First-principles data

compound, case, functional, remark, zinc-67 quadrupolar coupling C_Q [MHz]
"InGaZnO₄ (amorphous, quench rate = 270 K/ps)", "Zn atom (bonded to 4 O; 3.11 Å from the defect) at interstitial H (charge -1; as a hydroxyl; nearest metals Ga at 2.4 Å, In at 2.5 Å, Zn at 2.6 Å, In at 2.7 Å and Zn at 2.7 Å)", HSE06 on r2SCAN geometries, "such values missed their lab check; a learned potential made the glass; it may ionize in a larger cell; metals trap two of the electrons, and in HSE06 such forms are almost never as stable as charge +1; includes a lasting rearrangement of the glass", -17.0